compound, symmetry, method, net magnetization [Bohr magnetons per atom]
Mn3Fe3Pt2Ni2, P4mm, optB88-vdW, 1.8